Computed values

We ran r2SCAN+rVV10 on a freestanding Hf0.5Zr0.5O2 membrane with (010) faces and 6 cation layers, derived from the monoclinic P21/c polymorph (Hf and Zr occupying alternate planes, -3% equibiaxial strain, adsorbate-free) (remark: not checked against measurements; the k-mesh can miss a band edge) and found that its depth of the valence band maximum below the higher of the two surface vacuum levels is 8.43 eV, its ionization energy (IE) on the side with the lower vacuum energy is 8.39 eV, its electron affinity of the surface with the higher vacuum level is 4.33 eV, its electron affinity (E_vac − E_C), lower-E_vac surface is 4.29 eV and its calculated band gap E_g (counting any surface states) is 4.10 eV.
We ran one-shot HSE06 on r2SCAN+rVV10 orbitals and geometries on a freestanding (110)-oriented tetragonal ZrO2 (P42/nmc) thin film with a thickness of 6 cation layers (top and bottom surfaces each with 3 H2O added per 26 Å², Miller indices of the 3.6 × 3.6 × 5.2 Å cell) (remark: this method missed its lab check; some molecules are loosely bound and turn easily; sensitive to the arrangement of H; the k-mesh can miss a band edge) and found that its ionization energy from the bulk VBM averaged over both surfaces is 6.90 eV.
We ran one-shot HSE06 on r2SCAN+rVV10 orbitals and geometries on a self-supporting (010)-cut sheet of orthorhombic HfO2 (polar space group Pmn2_1, No. 31) made up of 4 layers of cations (bare slab, Miller indices for a 3.4 × 5.1 × 3.8 Å cell) (remark: not checked against measurements; the k-mesh can miss a band edge) and found that its VBM depth below the mean vacuum level of the two faces is 9.01 eV, its electron affinity averaged over both surfaces is 2.96 eV and its calculated band gap E_g (counting any surface states) is 6.06 eV.
We ran r2SCAN+rVV10 on a freestanding (100) film of orthorhombic TiO2 (brookite, space group Pbca) with a thickness of 6 cation layers (Miller indices referred to a 9.2 × 5.4 × 5.1 Å cell, under -2% biaxial strain, clean surfaces) (remark: not checked against measurements; the k-mesh can miss a band edge) and found that its VBM depth below the mean vacuum level of the two faces is 8.03 eV, its electron affinity averaged over both surfaces is 5.27 eV and its calculated band gap E_g (counting any surface states) is 2.76 eV.